Simulation summary

LiF(100), ligand transfer F* + BBr3 → Br* + BFBr2, which hands Br to a top Li atom (originally bonded to 5 F), 1.18 nm² cell
functional: r2SCAN+rVV10
bond length of the newly formed Br–Li bond in the product state: 2.55 Å